{"compound": "a-InGaZnO4 at a low density of 5.53 g/cm³", "system": "O atom (bonded to 2 In and 2 Zn; to 2 In and 1 Zn without the defect; 3.68 Å from the defect) at interstitial H (charge -1; as a hydroxyl; nearest metals Ga at 2.3 Å, Zn at 2.4 Å, Zn at 2.7 Å, Ga at 2.8 Å and In at 2.9 Å)", "method": "LAK on r2SCAN geometries", "remark": "such values missed their lab check; a learned potential made the glass; metals trap two of the electrons, and in HSE06 such forms are almost never as stable as charge +1", "¹⁷O quadrupole coupling C_Q (eQV_zz/h) [MHz]": 1.63}
{"compound": "gas-phase dissociation ZnMe2(thf) → ZnMe(thf) + CH3", "system": "thf: tetrahydrofuran", "method": "PBE0-D3(BJ)//ωB97X-D3(BJ)", "remark": "not checked against measurements", "D_0 [eV]": 3.09}
{"compound": "Pd5HgAs", "space_group": "P4/mmm", "system": "r2SCAN structure", "method": "r2SCAN + SOC", "vF (Fermi-surface average) [×10⁵ m/s]": 6.98}
{"compound": "monoclinic hafnium dioxide", "system": "(V(O)–H(i)) defect complex, charge -1, at a 4-fold site of O, C1 symmetry, local vibrational mode: the 3rd highest of 3", "method": "HSE06 at r2SCAN's lattice", "remark": "may lie within the host's longitudinal optical band", "harm. freq. [cm^-1]": 865}
{"compound": "amorphous mixed oxide of indium, gallium and zinc in the atomic proportions 5:1:6", "system": "Zn atom (bonded to 4 O at 1.93 to 2.13 Å), defect-free, quenched sample 4", "method": "r2SCAN", "remark": "such values missed their lab check; a learned potential made the glass", "⁶⁷Zn quadrupole coupling constant (C_Q) [MHz]": 26.7, "asymmetry parameter of the nuclear quadrupole interaction": 0.28}
{"compound": "amorphous mixed oxide of indium, gallium and zinc in the atomic proportions 1:3:2", "system": "Ga atom (neighbours O at 1.83, 1.85 and 1.91 Å; H at 1.62 Å; nearest metal Ga at 2.86 Å; 1.62 Å from the defect) at an O vacancy holding one H (charge 0; as H on metal; the missing O was bonded to 1 In and 3 Ga; nearest metals Ga at 1.7 Å, In at 2.2 Å, Ga at 2.3 Å, Ga at 2.4 Å and Ga at 3.0 Å)", "method": "LAK on r2SCAN geometries", "remark": "a learned potential made the glass; this form is never the stable one in HSE06", "Ns↑ − Ns↓ in the atom's PAW sphere [electrons]": 0.011, "p-orbital spin population in the atom's PAW sphere [electrons]": 0.024, "d-projected spin population within the atomic PAW sphere [electrons]": 0.004}
{"compound": "beta-Si3N4", "space_group": "P63/m", "system": "C on N's site next to C on N's site, charge -1, spin 1/2, on the N site with 3 Si at a mean 1.73 Å and the N site with 3 Si at a mean 1.73 Å, about C3h symmetry, nucleus: Si with 4 N at 1.73 to 1.74 Å, 4.35 Å from the atom with the most spin, mean of 6 alike", "method": "HSE06", "remark": "this charge is never the stable one", "local spin population from Voronoi analysis [electrons]": 0.001}
{"compound": "CuAl2", "space_group": "I4/mcm", "system": "interstitial F", "method": "RPBE + defect scattering theory", "remark": "not checked against measurements", "isotropic average of the dilute-limit defect resistivity per at.% [μΩ cm per at.%]": 4.10}
{"compound": "tetragonal Hf3Si2", "space_group": "P4/mbm, no. 127", "method": "rev-vdW-DF2", "remark": "not checked against measurements", "harmonic formation free energy at 200 °C [eV per atom]": -0.767, "harmonic formation free energy at 300 °C [eV per atom]": -0.764, "harmonic formation free energy at 400 °C [eV per atom]": -0.760}
{"compound": "amorphous mixed oxide of indium, gallium and zinc in the atomic proportions 4:2:3", "system": "O atom (neighbours Zn at 1.90 Å (which has 4 O), Zn at 1.95 Å (4 O), In at 2.20 Å (5 O), In at 2.32 Å (6 O); 2.52 Å from the defect) at an O vacancy holding one H (charge -1; as H on metal; the missing O was bonded to 1 In, 1 Ga and 2 Zn; nearest metals In at 1.4 Å, In at 2.1 Å, In at 2.1 Å, Zn at 3.0 Å and Ga at 3.4 Å)", "method": "HSE06 on r2SCAN geometries", "remark": "such values missed their lab check; a learned potential made the glass; metals trap two of the electrons, and in HSE06 such forms are almost never as stable as charge +1", "¹⁷O quadrupole coupling C_Q (eQV_zz/h) [MHz]": -1.85, "asymmetry parameter of the nuclear quadrupole interaction": 0.22}
{"compound": "IrI⁺ formation from gas-phase IrOI (e⁻ + IrOI → IrI⁺ + O + 2e⁻)", "method": "PBE0-D3(BJ)//ωB97X-D3(BJ)", "remark": "not checked against measurements; a ground state's spin is unsure", "thermodynamic threshold energy at 0 K [eV]": 13.28}
{"compound": "one adsorbed Rh atom at an A-type step (square microfacet) of Rh(111) with an alternating Rh–Sn step edge", "method": "transition-state theory on RPBE with PBEsol's prefactor", "remark": "the same calculation in r2SCAN+rVV10 missed its lab check on barriers; the added element's arrangement is assumed; the prefactor is assumed, and may be tenfold off", "Γex per path for step descent at 25 °C [s⁻¹]": 1.7e+09, "Γex per path for step descent at 100 °C [s⁻¹]": 7e+09, "Γex per path for step descent at 250 °C [s⁻¹]": 3.4e+10, "Γex per path for step descent at 400 °C [s⁻¹]": 8.3e+10}
{"compound": "amorphous WO3 slab with a surface OH density of 4.1 per nm², modeling the native oxide on tungsten", "system": "tetrakis(dimethylamido)hafnium adsorbed on a full inhibitor layer of (dimethylamino)trimethylsilane (bound by SiMe3(NMe2) + H* → SiC3H9* + C2H7N; 2.7 per nm²), 1.46 nm² cell", "method": "transition-state theory on HSE06-D3(BJ)//r2SCAN+rVV10", "remark": "not checked against measurements; one patch of a glass that a learned potential made; with estimated vibrations", "log10 k_des (k_des in s⁻¹) for desorption of the intact molecule at 150 °C": 11.4, "log10 k_des (k_des in s⁻¹) for desorption of the intact molecule at 250 °C": 12.9}
{"compound": "Ru(0001) (clean surface)", "system": "reaction RuCp2 → C10H9Ru* + H* (by C-H scission; RuCp2 = bis(cyclopentadienyl)ruthenium) at a full inhibitor layer of butanethiol (bound by BuSH → C4H9S* + ½ H2; 5.7 per nm²), 1.57 nm² cell, gas at 10 Pa", "method": "transition-state theory on rev-vdW-DF2//r2SCAN+rVV10", "remark": "not checked against measurements; from a constrained structure, not a true saddle; with estimated vibrations", "log10 of the first-order rate constant for reaction of the adsorbed species, in s⁻¹, at 250 °C": -48.2}
{"compound": "gas-phase reaction WF6(AsH3) → WF6 + AsH3", "method": "PBE0-D3(BJ)", "remark": "this method missed its lab check; a ligand is only loosely held", "bond dissociation energy at 298 K (as an enthalpy) [kJ/mol]": 1.1, "reaction entropy ΔSr (298 K, 1 bar) [J/(mol K)]": 67}
{"compound": "Si(111) surface with each topmost Si atom bonded to one H atom", "system": "etch step (*Si)GeHCl2 → *SiH + GeCl2(g) (GeCl2 leaving), 1.15 nm² cell", "method": "r2SCAN+rVV10", "zero-point correction to the activation barrier [eV]": -0.06, "zero-point correction to the reaction energy (to the separated products) [eV]": -0.04}
{"compound": "gaseous VCp", "system": "name: (cyclopentadienyl)vanadium", "method": "ωB97M-V//ωB97X-D3(BJ)", "vanadium 4s content of the orbital vacated by vertical electron removal [%]": 85, "proportion of the orbital vacated on vertical ionisation lying outside the occupied shells of the free atoms [%]": 10, "root-mean-square (RMS) radius of the orbital from which the electron is removed in vertical ionization [Å]": 1.9}
{"compound": "formation of InFCl(OH)(H2O) and In(OH)3(H2O) from HCl and In(OH)2(OInF(OH)(H2O))(H2O) in aqueous solution", "system": "undissociated molecules at 1 mol/L in pure water, no explicit solvent", "method": "ωB97M-V/SMD//B3LYP-D4", "remark": "checked against only a few measurements", "change in Gibbs energy on reaction at 25 °C [kJ/mol]": -49.9, "Eel(products) − Eel(reactants) [kJ/mol]": -30.1}
{"compound": "an isolated pair of neutral Ge and Bi atoms", "system": "lowest electronic state found, relative to the separate atoms", "method": "scalar-relativistic Hartree-Fock", "remark": "not checked against measurements; lacks spin-orbit coupling, which matters here", "V(r = 1.8 Å) [eV]": 7.180, "V(r = 2 Å) [eV]": 2.594, "V(r = 2.2 Å) [eV]": 0.712}
{"compound": "regular Si-Si bond with added 2 F near the interface of SiO2 on Si(001) (model 2)", "system": "1.9 Å into the Si from interface 1", "method": "HSE06", "remark": "one site in one model; the defect moves or rebonds away from this site; not checked against measurements", "total energy gain from adding 2 free F atoms, charge state +1 throughout [eV]": 7.82}
{"compound": "hydroxylated α-Al2O3(0001) with 15.3 bridging OH/nm²", "system": "reaction O-H* + Mo(NtBu)2(NMe2)2 → O-Mo(NtBu)2(NMe2)* + HNMe2 (first ligand exchange), 1.37 nm² cell", "method": "ωB97M-V//r2SCAN+rVV10", "remark": "r2SCAN+rVV10 missed its lab check on barriers; other bonds change too", "ΔE‡_rev (adsorbed products) [eV]": 0.50}
{"compound": "hydroxylated α-cristobalite SiO2(101) (4.9 OH/nm², single silanols)", "system": "etch step (*O)2TiF2 + HCl(g) → (*O)TiClF2 + *OH (HCl breaking the Ti-O back bond; once the site has reacted with 1 HF; Ti in place of the reacting Si atom; the site also has a dative bond to *OH), 1.63 nm² cell", "method": "r2SCAN+rVV10", "ZPE correction to Ea (adsorbed state → TS) [eV]": 0.08, "ZPE correction to the transition-state energy relative to the separated reactants [eV]": 0.13, "ZPE correction to the reactant adsorption energy [eV]": 0.05, "ZPE correction to the reaction energy (separated reactants → product) [eV]": 0.14}
{"compound": "SiC (4H polytype, (0001) surface, one OH bound to each top Si)", "system": "Mo(CO)6 adsorbed, 0.98 nm² cell", "method": "HSE06-D3(BJ)//r2SCAN+rVV10", "remark": "not checked against measurements; on the hexagonally stacked one of this polytype's two terraces", "ΔE_ads for the molecularly adsorbed state (negative = stable) [eV]": -0.45}
{"compound": "SbF⁺ formation from gas-phase SbOF (e⁻ + SbOF → SbF⁺ + O + 2e⁻)", "method": "B2GP-PLYP-D3(BJ)//ωB97X-D3(BJ)", "remark": "not checked against measurements", "thermodynamic threshold energy at 0 K [eV]": 13.33}